Simulation summary

[DFT (PBEsol)] Co2HfSc (Pm-3m, #221) (remark: doubtful): net magnetization = 0.2 μB/atom